Task: estimate the PBEsol result for a (100) slab of CaCoSi (P4/nmm, no. 129) (film thickness 13.5 Å).
Answer: density of states within about 0.2 eV of the Fermi level 0.754 states/eV per atom

Q: What does optB86b-vdW give for the (110) surface of AgZnGa (I4mm) (12.2 Å film)?
A: The density of states within about 0.2 eV of the Fermi level is 0.292 states/eV per atom.

Task: estimate the HISS result for the (110) surface of NbPt2 (I4/mmm) (9.6 Å film).
Answer: density of states within about 0.2 eV of the Fermi level 0.416 states/eV per atom

Q: What does PBEsol give for a (001) slab of Pd2In (Pnma, no. 62) (film thickness 4.1 Å)?
A: The density of states within about 0.2 eV of the Fermi level is 0.572 states/eV per atom.

Task: estimate the LDA result for a (010) slab of ZrCuSn (Pnma, no. 62) (film thickness 6.5 Å).
Answer: density of states within about 0.2 eV of the Fermi level 0.782 states/eV per atom

Task: estimate the HSE06 result for a (010) slab of Ag2Cu7Al3 (Imm2, no. 44) (film thickness 16.6 Å).
Answer: density of states within about 0.2 eV of the Fermi level 0.221 states/eV per atom

Q: What does PBEsol give for a (101) slab of TaAu (P4/mmm, no. 123) (film thickness 11.8 Å)?
A: The density of states within about 0.2 eV of the Fermi level is 0.739 states/eV per atom.

Q: What does rMS-RPBEl give for a (10-11) slab of FeCu2Al4 (R-3m, no. 166) (film thickness 10.5 Å)?
A: The density of states within about 0.2 eV of the Fermi level is 0.401 states/eV per atom.

Task: estimate the SOGGA result for MnB (Cmcm, no. 63).
Answer: density of states within about 0.2 eV of the Fermi level 0.533 states/eV per atom, mean Fermi velocity 2.923 10⁵ m/s, spin polarisation near the Fermi level 13.09 % and largest spin moment on one atom 1.839 μB

Q: What does r2SCAN give for the (001) surface of TiCoP (Pnma) (13.5 Å film)?
A: The density of states within about 0.2 eV of the Fermi level is 0.637 states/eV per atom.

Q: What does MVS give for ScZrGa4 (Imm2, no. 44)?
A: The density of states within about 0.2 eV of the Fermi level is 0.354 states/eV per atom.

Q: What does HSEsol give for a (010) slab of PtSbSe (Pmn2_1, no. 31) (film thickness 10.3 Å)?
A: The density of states within about 0.2 eV of the Fermi level is 0.607 states/eV per atom.

Q: What does LDA give for Ti2NbSi6 (C222, no. 21)?
A: The density of states within about 0.2 eV of the Fermi level is 0.313 states/eV per atom.

Q: What does LDA give for a (101) slab of Ta2NbAl2 (P4/mbm, no. 127) (film thickness 12.4 Å)?
A: The density of states within about 0.2 eV of the Fermi level is 0.544 states/eV per atom.

Task: estimate the r2SCAN result for Ti2Ag3 (P4/nmm, no. 129).
Answer: density of states within about 0.2 eV of the Fermi level 0.455 states/eV per atom, spin polarisation near the Fermi level 7.38 % and largest spin moment on one atom 0.669 μB

Task: estimate the PBEsol result for a (101) slab of Cu2P (P4/nmm, no. 129) (film thickness 12.2 Å).
Answer: density of states within about 0.2 eV of the Fermi level 0.318 states/eV per atom

Task: estimate the HSE06 result for a (11-20) slab of CaAu2AgAl2 (P-3m1, no. 164) (film thickness 11.1 Å).
Answer: density of states within about 0.2 eV of the Fermi level 0.353 states/eV per atom

Q: What does PBEsol give for a (001) slab of HfVGe (P4/nmm, no. 129) (film thickness 21.6 Å)?
A: The density of states within about 0.2 eV of the Fermi level is 0.765 states/eV per atom.

Q: What does HISS give for a (001) slab of Ca6Pt5Au (Immm, no. 71) (film thickness 22.0 Å)?
A: The density of states within about 0.2 eV of the Fermi level is 0.166 states/eV per atom.

Task: estimate the PBEsol result for PdNiGeSi (Pmn21).
Answer: density of states within about 0.2 eV of the Fermi level 0.273 states/eV per atom

Q: What does vdW-DF-C09 give for a (001)-oriented film of RuFeIr3 (approximately 10 Å thick, indexed in the ordered unit cell, with Pt on the outermost Ir sites)?
A: The density of states within about 0.2 eV of the Fermi level is 1.207 states/eV per atom, the spin polarisation near the Fermi level is 9.74 % and the largest spin moment on one atom is 1.960 μB.

Task: estimate the r2SCAN result for a (110) slab of SrNiIn4 (Cmcm, no. 63) (film thickness 8.6 Å).
Answer: density of states within about 0.2 eV of the Fermi level 0.612 states/eV per atom

Task: estimate the HSE12s result for a (001) slab of AuCu3Al2 (I4_1/amd, no. 141) (film thickness 5.7 Å) (remark: doubtful).
Answer: density of states within about 0.2 eV of the Fermi level 0.216 states/eV per atom

Q: What does HSE06 give for the (010) surface of HfPd6Zn5 (Cmmm) (12.0 Å film) (remark: doubtful)?
A: The density of states within about 0.2 eV of the Fermi level is 0.415 states/eV per atom.